tetragonal AuSc3O in I4/mcm
functional: HSE06 hybrid DFT
calculated VBM–CBM gap: 0.0 eV

orthorhombic Ga2Ag4La in Cmmm
functional: r2SCAN meta-GGA
calculated VBM–CBM gap: 0.0 eV

stannite-type HgCu2GeTe4
functional: HSE06 hybrid DFT
calculated VBM–CBM gap: 0.4 eV

Cs2Li2GeO4 in P-1
functional: r2SCAN meta-GGA
calculated VBM–CBM gap: 4.4 eV

monoclinic CoLi4TeO6 in C2
functional: r2SCAN meta-GGA
calculated VBM–CBM gap: 1.4 eV

cubic Cu3Ho3Sb4 in I-43d
functional: HSE06 hybrid DFT
remark: 4f levels left out
calculated VBM–CBM gap: 0.6 eV

NaInSe2 in R-3m
functional: G0W0 with spin-orbit coupling
calculated VBM–CBM gap: 2.2 eV

monoclinic zirconium molybdate in C2/c
functional: r2SCAN meta-GGA
calculated VBM–CBM gap: 3.3 eV

monoclinic ZnLiBO3 in Cc
functional: HSE06 hybrid DFT
calculated VBM–CBM gap: 5.5 eV

stannite-type InZn2CuSe4
functional: HSE06 hybrid DFT
calculated VBM–CBM gap: 1.4 eV

tetragonal ZnMgGe2As4 in I-4
functional: DD-r²SCANH with spin-orbit coupling
calculated VBM–CBM gap: 1.1 eV

rhombohedral ZnYPO in R-3m
functional: an optimally tuned hybrid with spin-orbit coupling
calculated VBM–CBM gap: 2.1 eV

2H-NbSe2 in P63/mmc
functional: r2SCAN meta-GGA
calculated VBM–CBM gap: 0.0 eV
experimental value: band gap 0 eV (a metal, no gap)

ZnBeO2 in Pna21
functional: HSE06 hybrid DFT
calculated VBM–CBM gap: 4.8 eV

monoclinic PbGe3Se4 in Pm
functional: HSE06 hybrid DFT
calculated VBM–CBM gap: 1.2 eV

cubic magnesium nitride
functional: r2SCAN meta-GGA
calculated VBM–CBM gap: 2.2 eV
experimental value: band gap 2.8 eV (anti-bixbyite)

monoclinic Mg2Ge2SbP3 in C2
functional: G0W0 with spin-orbit coupling
calculated VBM–CBM gap: 1.8 eV

orthorhombic copper(II) chromate in Cmcm
functional: r²SCAN+U
calculated VBM–CBM gap: 1.8 eV

ZnBe2Te3 in Imm2
functional: DD-RSH-CAM with spin-orbit coupling
calculated VBM–CBM gap: 2.6 eV

monoclinic CdCu2GeSeS3 in Cm
functional: HSE06 hybrid DFT
calculated VBM–CBM gap: 1.4 eV

tetragonal copper tantalum selenide in I-42m
functional: DD-r²SCANH with spin-orbit coupling
calculated VBM–CBM gap: 1.0 eV
experimental value: Cu3TaSe4 (sulvanite, P-43m): band gap 2.35 eV

monoclinic MgAg2SiSe4 in Pc
functional: HSE06 hybrid DFT
calculated VBM–CBM gap: 2.4 eV

monoclinic zirconium nitride fluoride in P21/c
functional: evGW0
calculated VBM–CBM gap: 3.7 eV

triclinic CrAg2Cl6 in P-1
functional: HSE06 hybrid DFT
calculated VBM–CBM gap: 0.1 eV

trigonal NaGeSbTe3 in P3m1
functional: r2SCAN meta-GGA
calculated VBM–CBM gap: 1.0 eV

PbTi2O6 in C2/m
functional: HSEsol
calculated VBM–CBM gap: 2.4 eV

orthorhombic PdK2S2 in Immm
functional: HSE06 hybrid DFT
calculated VBM–CBM gap: 2.3 eV

GaPSe2S2 in P222
functional: r2SCAN meta-GGA
calculated VBM–CBM gap: 1.9 eV

Tb2OSeF2 in P63/m
functional: TASK
remark: 4f levels left out
calculated VBM–CBM gap: 4.2 eV

Ca2YbO3 in P-3m1
functional: HSE06 hybrid DFT
calculated VBM–CBM gap: 1.2 eV

tetragonal SnTl2TeSe4 in I4/mcm
functional: r²SCAN+rVV10
calculated VBM–CBM gap: 0.3 eV

tetragonal bismuth oxybromide
functional: G0W0 with spin-orbit coupling
calculated VBM–CBM gap: 3.2 eV
experimental value: band gap 2.75 eV